Simulation summary

* a-In–Ga–Zn–O with cation ratio In:Ga:Zn = 2:1:2, Zn atom (with a share of the trapped electrons; neighbours O at 1.94, 1.98 and 2.21 Å; nearest metal In at 2.71 Å; 4.77 Å from the defect) at interstitial H (charge -1; as a hydroxyl; nearest metals In at 2.6 Å, Zn at 2.7 Å, In at 2.7 Å, In at 2.7 Å and In at 2.8 Å): HSE06 on r2SCAN geometries (remark: such values missed their lab check; a learned potential made the glass; it may ionize in a larger cell; metals trap two of the electrons, and in HSE06 such forms are almost never as stable as charge +1; includes a lasting rearrangement of the glass) QCC C_Q for Zn-67 -24.4 MHz, EFG tensor asymmetry 0.59
* a-HfO2 between two TaN(001) contacts (4.8 extra O/nm²), N atom (bonded to 2 Ta at 1.98 to 2.04 Å and 1 Hf at 2.08 Å; 1.2 Å from the defect's centre; 1.5 Å into the amorphous HfO2 from the electrode's outer plane) at an O vacancy (2.0 Å into the amorphous HfO2 from the electrode's outer plane) in a stack: r²SCAN (remark: one small model of the interface; the stack has a lower, rebuilt form; includes a wider rearrangement of the stack; atoms move off their sites; a lower structure may be missing) net atomic charge of N from Bader analysis of the ground state -1.56 e, change in the atom's electron count on creating its core hole, for bands within about 1 eV of the Fermi level -0.01
* rhombohedral lithium niobate (R3c, #161), Mg interstitial defect: DD-RSH-CAM (remark: a lower state may be missing; the guest may have taken a host atom's site; this method missed its lab check on levels) spectral width of the emission at room temperature (h⁺ capture, initial q = +1) 0.73 eV
* bare cobalt(0001), reaction [C4H9S]* + Ru(EtCp)2 → EtCp* + [C4H9S]Ru(EtCp) (Ru(EtCp)2 = bis(ethylcyclopentadienyl)ruthenium) at a full inhibitor layer of butanethiol (bound by BuSH → C4H9S* + ½ H2; 6.1 per nm²), 1.47 nm² cell, gas at 10 Pa: transition-state theory on r2SCAN+rVV10 (remark: not checked against measurements; a structure isn't fully relaxed; a surface atom is drawn up, over an unknown barrier; an inhibitor lifts off the surface, over an unknown barrier; from a constrained structure, not a true saddle; with estimated vibrations) log10(ν / s⁻¹) of the reaction out of the adsorbed state at 250 °C 13.1, log k (base 10, k in s⁻¹) for the surface reaction from the adsorbed state at 250 °C -53.1
* inner-sphere complexation of [InF(H2O)5]²⁺ with F⁻ in water to give [InF2(H2O)4]⁺ and H2O: ωB97M-V/SMD//B3LYP-D4 with 12 explicit outer waters (remark: this method missed its lab check; the method's mean absolute error on like measurements is 1.8 log units) log10 of the association constant at 25 °C 4.2, standard reaction Gibbs energy at 25 °C -24.2 kJ mol⁻¹
* interstitial F in amorphous InGaZnO4 (cooled at 3 K/ps), at a site where it rests at charge -1 as a fluoride ion, with F bonded to Zn at 1.89 Å, Ga at 2.09 Å, Fermi level at the conduction band minimum, against ½F2: DD-PBE0 (remark: a learned potential made the glass; not checked against measurements; one site in one model; includes a lasting rearrangement of the glass) formation energy in charge state -1 -3.15 eV
* amorphous In-Zn oxide (In:Zn = 1:3), O atom (bonded to 1 In and 3 Zn; to 2 In and 2 Zn without the defect; 3.09 Å from the defect) at interstitial H (charge -1; as a hydroxyl; nearest metals Zn at 2.3 Å, Zn at 2.3 Å, Zn at 2.4 Å, Zn at 2.5 Å and Zn at 2.7 Å): r²SCAN (remark: not checked against measurements; a learned potential made the glass; it may ionize in a larger cell; metals trap two of the electrons, and in HSE06 such forms are almost never as stable as charge +1; includes a lasting rearrangement of the glass; without the cell's charged background, about 0.2 eV higher per unit of positive charge; with the core hole its sign may differ) initial-state O 1s core-level binding energy shift relative to the O average in the defect-free film -0.59 eV, initial-state oxygen 1s core-electron binding energy minus that of the same atom without the defect -0.49 eV
* PF3 adsorbed on the Ru(0001) surface precovered with 2.5 × 10^14 I atoms/cm², 1.59 nm² cell: r2SCAN+rVV10//rev-vdW-DF2 (remark: the same calculation in rev-vdW-DF2 missed its lab check on clean surfaces; the layer rearranges into a lower form than its reference; the search may have missed a lower arrangement of the layer; the clean surface's cell may differ in width) shift in adsorption energy vs. the clean surface (positive if weaker) -0.06 eV
* loss of one O atom from adsorbed MoO2Br2 to the Mo(110) surface, leaving MoOBr2* and O*: harmonic transition-state theory on optB88-vdW//rev-vdW-DF2 (remark: the same calculation in rev-vdW-DF2 missed its lab check on barriers; it probably has a faster way to split; further bonds break past the saddle) log10 kf(200 °C) in s⁻¹ 9.0, log10 kf(300 °C) in s⁻¹ 9.6, log10 kf(400 °C) in s⁻¹ 10.1, common logarithm of the rate constant of the back reaction in s⁻¹ per site, at 300 °C and unit coverages 8.2, log10 of the reaction probability per incident gas molecule at 300 °C 0.0
* the gas-phase reaction GaCl2(OtBu) → GaCl2 + OtBu: PBE0-D3(BJ) (remark: not checked against measurements) bond strength as the dissociation enthalpy at T = 298 K 345.4 kJ mol⁻¹, ΔS(298 K, 1 bar) for the reaction 186 J/(mol K)
* monoclinic hafnia (P21/c, #14), Mn on the Hf site, net spin 3 μB at charge 0 and 4 μB at charge -1: r2SCAN + one-dimensional multiphonon theory with HSE06 coupling (remark: the host also self-traps holes; other routes probably dominate; depends on where the coupling is taken; such values missed their lab check badly, and real capture can be far faster) direct multiphonon hole capture cross-section at room temperature, charge state -1 4.5e-16 cm²
* Si(100)-(2×1):H with one H per dimer atom, reaction RuO4 → RuO3* + O* (with further changes of bonds, opening one of the surface's Si-Si bonds, with one of its O inserted into a bond of the surface), 1.18 nm² cell: rev-vdW-DF2//r2SCAN+rVV10 (remark: not checked against measurements; other bonds change too; the path was followed in a higher electronic state) E(adsorbed products) − E(separated reactants) -3.59 eV
* an O vacancy with added N near the interface of monoclinic HfO2(001) on amorphous SiO2, 0.2 Å into the monoclinic HfO2 from interface 1: HSE06 (remark: one site in one model) net spin moment, q = 0 1 Bohr magnetons, N–Si bond length, the shortest bond of the N atom, in charge state 0 1.725 Å, net atomic charge on the N atom from IAO population analysis, charge state 0 -0.74 e, largest Hirshfeld atomic magnetic moment, on N, in charge state 0 0.75 Bohr magnetons
* silicon carbide (SiC) (F-43m, #216), N dopant on the C sublattice at the Si-core Lomer dislocation (pure edge), Burgers vector 1/2⟨110⟩, line along ⟨110⟩, glide plane (001), core structure: 5/7 ring, one defect per 12.3 Å of line: HSE06 on r2SCAN geometries (remark: the same calculation in r2SCAN missed its lab check in Si; the crystal between the cell's cores is strongly sheared) defect–dislocation interaction energy at defect charge q = +1, with attraction counted as positive 0.62 eV
* WP2 (Cmc21), r2SCAN structure, axes a < c < b: LAK mean Fermi velocity vF 4.75 ×10⁵ m/s
* the gas-phase reaction SiF2I2 → SiF2 + I2: rev-vdW-DF2//PBE0-D3(BJ) (remark: not checked against measurements) reaction enthalpy at 298 K 248.8 kJ mol⁻¹